At the ωB97X-D3(BJ) level, gaseous Sc(NHMe)3⁺ (doublet, cation of: tris(methylamido)scandium) shows a center-to-ligand d_min(Sc–N) of 1.928 Å, a maximum Sc–N distance (central atom to ligand) of 2.270 Å, a smallest N–Sc–N bond angle of 108 deg and a maximum bond angle θ(N-Sc-N) of 123 deg.